PBEsol predicts that the (0001) RhCo₃ surface (No. 194) (4.1 Å slab) has a surface formation energy of 2.3 J/m².

optB86b-vdW gives substitutional Zn on the Cu site in Rh₂CuSi (No. 225) (substituted fraction x = 1/8) an electronic density of states near the Fermi level (within about 0.4 eV) of 0.380 states/eV per atom.

r2SCAN predicts that the (100) SnGe₂ surface (No. 119) (8.4 Å layer with hydrogen surface passivation) has a surface formation energy with respect to the bulk and H₂ molecules of 0.373 J/m².

HSE06+D3(BJ) predicts that Te substituting for Se in Ti3Se2 (I4/mmm) (1 in 10) (remark: doubtful: it includes the strain energy of another functional's geometry) has a substitutional energy of 1.2 eV.